Simulation summary

When Pu3F8 [Pm-3m] is calculated with DFT (r2SCAN), the sizes of spin moments (with spin-orbit coupling, Pu) is 4.59 μB and the net spin moment (with spin-orbit coupling) is 15.59 μB per formula unit.